Computed values

With harmonic transition-state theory on optB88-vdW//rev-vdW-DF2, we obtain for the reaction Al(N(CH3)2)(dmap)* → Al(dmap)* + N(CH3)2* on Al/Cu-terminated θ-CuAl2(101) (dmap: 1-dimethylamino-2-propoxide) (remark: the same calculation in rev-vdW-DF2 missed its lab check on barriers) a log10 of the forward rate constant in s⁻¹ (200 °C) of 5.2, a log10 of the forward rate constant in s⁻¹ (300 °C) of 6.8, a log10 of the forward rate constant in s⁻¹ (400 °C) of 7.9 and a log10 of the backward rate constant in s⁻¹ (300 °C, per site at unit coverages) of 7.2.
Calculations on RuHCl₃* → RuCl₃* + H* on Al/Ru-terminated RuAl(110) with harmonic transition-state theory on rev-vdW-DF2 (remark: this method missed its lab check on barriers) yield a log10 of the forward rate constant in s⁻¹ (200 °C) of 10.0, a log10 of the forward rate constant in s⁻¹ (300 °C) of 10.5, a log10 of the forward rate constant in s⁻¹ (400 °C) of 10.9 and a log10 of the backward rate constant in s⁻¹ (300 °C, per site at unit coverages) of 11.3.